formula & space group & case & method & remark & result \\
\hline
HfSiO$_{4}$ & No. 141 & silicon-site phosphorus adjacent to a vacant oxygen site (P$_{\mathrm{Si}}$–Va$_{\mathrm{O}}$), charge 0, spin 1/2, about Cs symmetry, nucleus: Hf with 7 O at 2.11 to 2.26 Å, with the most spin & HSE06 & hardly checked against measurements for such a metal; this charge is never the stable one; the orbital term is left out, and may be large; the isotropic part lacks core polarization & A$_{iso}$(¹⁷⁷Hf) 89.4 MHz; ¹⁷⁷Hf anisotropic hyperfine parameter b (A∥ = a + 2b) 10.8 MHz \\
3C-SiC & No. 216 & silicon-site chromium (Cr$_{\mathrm{Si}}$), total spin moment of 1 μB in the +1 charge state and 2 μB in the 0 charge state & DD-r²SCAN & such values missed their lab check & structural relaxation energy of the q = +1 state from the atomic positions of the q = 0 state 0.33 eV; Huang–Rhys factor for lattice relaxation after the charge-state change 0 → +1, evaluated in charge state +1 3.8; ħΩ (charge +1, +1/0 configuration coordinate) 81 meV; structural relaxation energy of the q = 0 state from the atomic positions of the q = +1 state 0.35 eV; Huang–Rhys factor for lattice relaxation after the charge-state change +1 → 0, evaluated in charge state 0 3.9; ħΩ (charge 0, +1/0 configuration coordinate) 82 meV \\
amorphous In-Zn oxide (In:Zn = 1:2) & - & O atom (neighbours Zn at 1.96 Å (which has 4 O), Zn at 1.99 Å (4 O), In at 2.17 Å (6 O), In at 2.21 Å (5 O); 2.61 Å from the defect) at interstitial H (charge -1; as H on metal; nearest metals Zn at 1.8 Å, In at 2.0 Å, Zn at 2.8 Å, Zn at 3.0 Å and In at 3.0 Å) & HSE06 on r²SCAN geometries & such values missed their lab check; a learned potential made the glass; usually not the lowest form at this charge; the sign means little, as η is near 1 & ¹⁷O quadrupolar coupling constant C_Q 1.60 MHz; asymmetry η$_{Q}$ of the quadrupole coupling tensor 0.99 \\
uncovered (111) face of palladium & - & surface Pd atom (bonded to 9 Pd, and to Co of the adsorbate; 0.1 Å above the adsorbate-free surface's top heavy atom; one of 2 alike) beside the adsorbed product of the step CoCp(CO)2 → Co(C5H5)(CO)* + CO*, at a coverage of 0.95/nm² & r²SCAN on r²SCAN+rVV10 geometries & may be in another magnetic state; the product may have lower forms & Bader effective charge of palladium in the ground state -0.06 e; Bader charge of Pd with the core hole (hole charge included) 0.12 e; range of initial-state Pd 3d5/2 core-level shifts among like atoms (max − min) 0.08 eV \\
Al$_{2}$MgO$_{4}$ & No. 227 & spinel structure, sheared along [11$\bar{2}$] on (111), with the other stress components free to relax & PBEsol & past the first instability in r2SCAN & τ$_{true}$ at shear strain γ = 35% 14.5 GPa; τ$_{true}$ at shear strain γ = 38.5% 16.9 GPa; τ$_{true}$ at shear strain γ = 42% 19.4 GPa; τ$_{true}$ at shear strain γ = 45.5% 21.6 GPa; τ$_{true}$ at shear strain γ = 49% 23.0 GPa; τ$_{true}$ at shear strain γ = 50.7% 23.0 GPa \\
amorphous Si3N4 with 4.3 NH2 and 4.3 NH per nm² & - & etch step (*N)3SiF + HCl(g) → (*N)2SiClF + *NH (HCl breaking the Si-N back bond), at the Si that starts bonded to F at 1.61, N at 1.74, N at 1.74 and N at 1.75 Å, whose 1.74 Å bond breaks, 1.16 nm² cell & transition-state theory on HSE06-D3(BJ)//r²SCAN+rVV10 & r2SCAN+rVV10 missed its lab check on barriers; a higher saddle may lie on the way; its edge-sharing tetrahedra may be unusually reactive; one patch of a glass that a learned potential made; one site of one small amorphous model; the saddle covers only a later part of the step; the surface is metastable, as it has a lower form & log10 of the reaction rate per free site in s⁻¹ from the gas phase at 1 Torr and 250 °C -11.0; log10 of the reaction rate per free site in s⁻¹ from the gas phase at 1 Torr and 600 °C -5.7 \\
slab model of the orthorhombic Pca21 ZrO$_{2}$ (111) surface (free-standing, 10 cation layers) & - & polar axis ∥ c, H$_{2}$O adsorbed on both sides (4 per side per 46 Å² cell), the positive side losing 1 H⁺ per cell to the negative side & LDA on r²SCAN+rVV10 geometries & not checked against measurements; the bare film is only metastable & reaction energy ΔE$_{rxn}$ for H$_{2}$O uptake (per cell, bare-film reference, negative if downhill) -13.857 eV \\
alpha-Al2O3 & R-3c & Y on Al's site next to Y on Al's site, charge -1, spin 1/2, about C1 symmetry, nucleus: Al with 6 O at 1.79 to 2.05 Å, 4.91 Å from the atom with the most spin & DD-PBE0 on HSE06 geometries & the isotropic part lacks core polarization & isotropic ²⁷Al HFCC 45.0 MHz; ²⁷Al anisotropic hyperfine constant b (A∥ = a + 2b) 1.97 MHz \\